formula & space group & system & method & remark & calculated band gap [eV] & experiment \\
\hline
trigonal RuCoNiAl3 & P3m1, No. 156 & - & DFT (PBEsol) & - & 0.00 & - \\
Sr2BiNbO6 & Pmm2 & - & DFT (PBE) & - & 1.28 & - \\
Sn2GeSi5 & Cm & +1% uniaxial strain along [100] & DFT (PBE) & - & 0.00 & - \\
orthorhombic HfTi3O8 & C222, No. 21 & - & HSE06 hybrid DFT & - & 3.83 & - \\
PbBi2TiO6 & R3 & +2% biaxial strain in the (0001) plane & DFT (PBEsol) & - & 1.88 & - \\
monoclinic RuCoTi2Si8 & P2/m, No. 10 & - & DFT (PBEsol) & - & 0.00 & - \\
1T-HfS2 & P-3m1 & +3% biaxial strain in the (0001) plane, other dimensions held & DFT-LDA & - & 0.92 & unstrained HfS2 (P-3m1): band gap 1.96 eV (indirect) \\
trigonal Ge2SbScO5 & P3m1, No. 156 & - & DFT-LDA & - & 0.00 & - \\
tetragonal PtMnO2 & P4/mmm, No. 123 & in the PdMnO2 lattice & DFT (PBE) & - & 0.00 & - \\
hexagonal NaO & P-62m, No. 189 & - & GW (G₀W₀@PBEsol) & - & 4.96 & - \\
orthorhombic NbMoO5 & Amm2, No. 38 & +2.4% biaxial strain parallel to (001) & DFT-LDA & - & 0.00 & - \\
monoclinic VNbO4 & P2_1, No. 4 & +1% [100] uniaxial strain & DFT (PBEsol) & - & 0.00 & - \\
rhombohedral K2TaNbO6 & R3m, No. 160 & - & DFT (PBEsol) & - & 1.97 & KTa0.5Nb0.5O3 (alloy): band gap 3.6 eV \\
hexagonal YFeO3 & P6_3/mmc, No. 194 & +3% biaxial strain parallel to (0001) & r2SCAN meta-GGA & not the ground state & 0.21 & unstrained YFeO3 (Pnma): band gap 2.6 eV \\
Sn2VS4Se2 & - & sheet & HSE06 hybrid DFT & - & 0.00 & - \\
rhombohedral ZrTi4V2N7 & R3m, No. 160 & - & DFT-LDA & - & 0.00 & - \\
hexagonal MoSeTe & P-6m2, No. 187 & +2% biaxial strain parallel to (0001) & GW (G₀W₀@PBE) & - & 0.72 & - \\
Li4TeO5 & P-1 & -1.5% biaxial strain in the (010) plane & PBE0@PBE & - & 5.48 & - \\
cubic Sn2BiTaO6 & Fm-3m, No. 225 & - & r2SCAN meta-GGA & - & 0.46 & - \\
CaSnHf2O6 & P4/mmm & at 2 GPa & LDA (VWN) & - & 2.76 & - \\
tetragonal AlPS4 & P-42c, No. 112 & +2.4% biaxial strain parallel to (001) & PBE+D3(BJ) & - & 2.47 & - \\
tetragonal Au2ZnSnS4 & I-42m, No. 121 & - & r2SCAN meta-GGA & - & 0.00 & - \\
tetragonal Ni2FeMo & P4/mmm, No. 123 & - & r2SCAN meta-GGA & - & 0.00 & - \\
orthorhombic Si2CSn & Pmm2, No. 25 & under an applied pressure of 9 GPa & optB86b-vdW & - & 0.00 & - \\
monoclinic Cd4GeS6 & Cc, No. 9 & - & HSE06 hybrid DFT & - & 2.51 & band gap 2.49 eV (single crystal, direct, photocurrent quantum yield spectra) \\
AuNiO2 & P-4m2 & - & DFT (PBE) & - & 0.00 & - \\
orthorhombic GeSi3 & Pmc2_1, No. 26 & shear strain of +4.5% between the [001] and [100] directions & DFT (PBEsol) & doubtful: the gap is so narrow that the bands may be crossed or inverted & 0.05 & - \\
rhombohedral InGa4P5 & R3m, No. 160 & - & PBE0 & - & 2.70 & - \\
tetragonal HfCoNiSi2 & P4_2/mmc, No. 131 & - & LDA (VWN) & - & 0.00 & - \\
cubic Hf4Co7Ge6 & Im-3m, No. 229 & under an applied pressure of 2.5 GPa & DFT (PBE) & - & 0.00 & - \\
WHfO4 & Cmmm & +2.4% biaxial strain in the (001) plane, other dimensions held & WC & - & 0.00 & - \\
LaAlSi2O7 & C2 & - & HSE06@PBE & - & 6.60 & - \\